GaAs in F-43m, Fe on Ga's site at the As core of the perfect 60° dislocation, Burgers vector 1/2⟨110⟩, line along ⟨110⟩, glide plane (111), core structure: glide set, with a 5/7 ring and a single period, one defect per 16.0 Å of line by DFT-r2SCAN -> shortest bond length of Fe at the dislocation core in the -1 charge state 2.47 angstrom, Löwdin charge on Fe at the dislocation core in charge state -1 0.99 e, local magnetic moment of Fe at the dislocation core, charge state -1 (Hirshfeld partitioning) 3.44 μB, distance of the lowest-energy site from the dislocation core centre, charge state -1 3.8 angstrom, excess Voronoi cell volume in the defect-free core at its preferred segregation site (charge state -1) 10.9 %